MACE-MPA-0 (machine-learned potential) gives Na2YAgI6 in R3 a bulk modulus of 9 GPa. PET-OMAD-S (machine-learned potential) gives Nb4Cu in Fmmm a bulk modulus of 152 GPa. PET-OMAD-S (machine-learned potential) gives Cd2Hg4TeS3Se2 in P1 a bulk modulus of 52 GPa. GGA-PBEsol predicts that CoPtMn in Imm2 (remark: doubtful) has a bulk modulus of 188 GPa. rVV10 gives V4Se4Br3Cl in Cm a bulk modulus of 33 GPa. GGA-PBEsol gives TaWRe2P4 in Fmm2 a bulk modulus of 250 GPa. PET-OMat-S (machine-learned potential) gives Hf2BTe in R-3m a bulk modulus of 121 GPa. PET-OMAD-S+D3(BJ) (machine-learned potential) predicts that KMgAgTe2 in I-4m2 has a bulk modulus of 31 GPa. GGA-PBEsol gives Sc2YAl2N5 in R3m a bulk modulus of 212 GPa. HSE gives ordered Ti0.5Hf0.5Cr2 in F-43m a bulk modulus of 221 GPa. GGA-PBEsol gives NbW2C2N in Amm2 a bulk modulus of 379 GPa. PET-OMat-S (machine-learned potential) predicts that MoPtGe in P21/m has a bulk modulus of 175 GPa.